First-principles data

r²SCAN gives Ra2YMoO6 (Fm-3m) (-0.75% biaxial strain in the (001) plane) (remark: without LO-TO splitting) a highest-frequency Γ mode without LO–TO splitting of 763 cm-1. HSE06 predicts that AgAuCuTaTe4 (P222) (remark: without LO-TO splitting) has a highest-frequency Γ mode without LO–TO splitting of 211 cm-1. r²SCAN predicts that Pb2SSe (R-3m) (remark: without LO-TO splitting) has a highest-frequency Γ mode without LO–TO splitting of 191 cm-1. GGA-PBEsol gives Nb3Ni2 (I4/mmm) (remark: without LO-TO splitting) a highest-frequency Γ mode without LO–TO splitting of 240 cm-1. HSE06 gives CaAl2GaSi (I4mm) (remark: without LO-TO splitting) a highest-frequency Γ mode without LO–TO splitting of 346 cm-1. GGA-PBEsol gives TaSi2C3 (I-4m2) (remark: without LO-TO splitting) a highest-frequency Γ mode without LO–TO splitting of 789 cm-1. HSE06 gives MgAg2Al2 (C2/m) (at 4.5 GPa) (remark: without LO-TO splitting) a highest-frequency Γ mode without LO–TO splitting of 349 cm-1. GGA-PBEsol gives CaPtTe (I41md) (remark: without LO-TO splitting) a highest-frequency Γ mode without LO–TO splitting of 199 cm-1. r²SCAN predicts that CsSbO2 (C2/c) (remark: without LO-TO splitting) has a highest-frequency Γ mode without LO–TO splitting of 632 cm-1. r²SCAN predicts that BaRaCaTeO6 (F-43m) (remark: without LO-TO splitting) has a highest-frequency Γ mode without LO–TO splitting of 728 cm-1. r²SCAN gives Ag2CdSiSeTe3 (Cm) (ε_biax = -2.4% in the (100) plane) (remark: without LO-TO splitting) a highest-frequency Γ mode without LO–TO splitting of 388 cm-1. rev-vdW-DF2 predicts that CH2As4 (Pm) (remark: without LO-TO splitting) has a highest-frequency Γ mode without LO–TO splitting of 2967 cm-1. r²SCAN predicts that Cs3Br2Cl (Cmcm) (remark: without LO-TO splitting) has a highest-frequency Γ mode without LO–TO splitting of 112 cm-1. r²SCAN+D3(BJ) gives ZnGeO3 (P-1) (on the lattice of ZnTiO3) (remark: without LO-TO splitting) a highest-frequency Γ mode without LO–TO splitting of 815 cm-1. GGA-PBEsol predicts that TiPd4 (I4/m) (remark: without LO-TO splitting) has a highest-frequency Γ mode without LO–TO splitting of 201 cm-1. optPBE-vdW predicts that Se2O (C2) (remark: doubtful: it relaxed to a cell whose proportions differ from the given one's by over 8%; without LO-TO splitting) has a highest-frequency Γ mode without LO–TO splitting of 443 cm-1. GGA-PBEsol gives Si2Ge3C (Imm2) (at 5 GPa) (remark: without LO-TO splitting) a highest-frequency Γ mode without LO–TO splitting of 676 cm-1. r²SCAN gives La4Pd2Zn2BC (I4/mmm) (+1.2% uniaxial deformation along [100]) (remark: without LO-TO splitting) a highest-frequency Γ mode without LO–TO splitting of 801 cm-1. HISS predicts that Ca2P2O7 (C2/m) (remark: without LO-TO splitting) has a highest-frequency Γ mode without LO–TO splitting of 1155 cm-1. GGA-PBEsol gives Mo3W (Fm-3m) (remark: without LO-TO splitting) a highest-frequency Γ mode without LO–TO splitting of 228 cm-1. EAM (force field) predicts that W2AuPd3 (Pmm2) (+2.4% uniaxial deformation along [001]) (remark: without LO-TO splitting) has a highest-frequency Γ mode without LO–TO splitting of 176 cm-1. r²SCAN predicts that Cu2HgPbS4 (I-42m) (at 1 GPa) (remark: without LO-TO splitting) has a highest-frequency Γ mode without LO–TO splitting of 303 cm-1. r²SCAN gives La5YAu4In2 (I4mm) (in the La5YAu4Ag2 lattice) (remark: without LO-TO splitting) a highest-frequency Γ mode without LO–TO splitting of 152 cm-1. PET-OMat-S (machine-learned potential) gives Ni2AuGa (P4/mmm) (-1.2% biaxial strain in the (001) plane) (remark: without LO-TO splitting) a highest-frequency Γ mode without LO–TO splitting of 233 cm-1.